Computed values

TASK predicts that Cd₂Zn₄SeTe₅ (#156) has a hole mass (harmonic mean over directions) of 0.365 m_e. SCAN gives Cs₂Y₂S₃Te (#156) a hole mass (harmonic mean over directions) of 0.496 m_e. r2SCAN-L predicts that RbAg₂F₃ (#71) has a hole mass (harmonic mean over directions) of 2.104 m_e. r²SCAN predicts that Rb₂AcYS₄ (#10) has a hole mass (harmonic mean over directions) of 0.735 m_e. GAM predicts that BaScAgSe₃ (#63) has a hole mass (harmonic mean over directions) of 0.451 m_e. GGA-PBEsol predicts that BaCl4 (P-1) has a hole mass (harmonic mean over directions) of 2.119 m_e, a shear modulus (Hill average) of 8.08 GPa, a Young's modulus (Hill average) of 21.11 GPa, a Poisson's ratio (Hill average) of 0.306 and a longitudinal speed of sound in a polycrystal of 2.938 km/s. GGA-PBEsol gives BaSr₅O₆ (#189) a hole mass (harmonic mean over directions) of 0.783 m_e, a shear modulus (Hill average) of 43.70 GPa, a Young's modulus (Hill average) of 112.2 GPa, a highest zone-centre vibration of the computed cell of 465.3 cm⁻¹, an energy of mixing from BaO and SrO in the P63/mmc structure of 10.93 meV/atom and a Poisson's ratio (Hill average) of 0.284. r²SCAN predicts that LiAlC (#216) has a hole mass (harmonic mean over directions) of 0.429 m_e. TASK predicts that TiSiC₂ (#156) has a hole mass (harmonic mean over directions) of 0.348 m_e. r²SCAN gives Ag₂CdHfS₂Te₂ (#42) a hole mass (harmonic mean over directions) of 0.592 m_e. r2SCAN+D3(BJ)-ATM gives Al₂TeS (#12) a hole mass (harmonic mean over directions) of 0.591 m_e, a highest zone-centre vibration of the computed cell of 464.1 cm⁻¹ and an energy of mixing from AlTe and AlS in the P-3m1 structure of 39.77 meV/atom. TASK gives Li₂ZnGeTe₄ (#121) (remark: doubtful) a hole mass (harmonic mean over directions) of 0.449 m_e. GGA-PBEsol predicts that HfZrSn₂O₈ (#5) has a hole mass (harmonic mean over directions) of 2.228 m_e, a shear modulus (Hill average) of 84.72 GPa, a Young's modulus (Hill average) of 222.8 GPa, a highest zone-centre vibration of the computed cell of 710.7 cm⁻¹, an energy of mixing from ZrSnO4 and HfSnO4 in the C2/c structure of 0.142 meV/atom and a Poisson's ratio (Hill average) of 0.315. TASK gives NaBaAgSnTe3S (P1) a hole mass (harmonic mean over directions) of 1.143 m_e. mBJ gives GaAl₂As₂Sb (#119) a hole mass (harmonic mean over directions) of 0.242 m_e. r²SCAN predicts that Na2Be2AsP (Imma) has a hole mass (harmonic mean over directions) of 0.349 m_e, a highest zone-centre vibration of the computed cell of 576.7 cm⁻¹ and an energy of mixing from NaBeP and NaBeAs in the P4/nmm structure of 0.999 meV/atom. r²SCAN predicts that LiMg2GaS4 (I-42m) has a hole mass (harmonic mean over directions) of 0.754 m_e. vdW-DF-cx predicts that KBrCl2 (R-3m) has a hole mass (harmonic mean over directions) of 1.753 m_e, a shear modulus (Hill average) of 5.68 GPa, a Young's modulus (Hill average) of 14.99 GPa, an elastic constant C11 of 20.97 GPa and an elastic constant C12 of 12.28 GPa. LDA predicts that Na₂HgBrCl₃ (#38) (remark: doubtful) has a hole mass (harmonic mean over directions) of 1.328 m_e. AK13 gives Lu₂S₂Te (#71) a hole mass (harmonic mean over directions) of 0.436 m_e. HSE gives InGa₃As₂Sb₂ (#38) (remark: doubtful: the gap is so narrow that the bands may be inverted) a hole mass (harmonic mean over directions) of 0.074 m_e. r2SCAN+D4 predicts that Cd₅HgSe₃Te₃ (#156) has a hole mass (harmonic mean over directions) of 0.174 m_e. EV93 gives FrKTiCl₆ (#216) (remark: doubtful) a hole mass (harmonic mean over directions) of 2.243 m_e. LDA gives HfSi2GeO8 (Cmm2) a hole mass (harmonic mean over directions) of 1.657 m_e.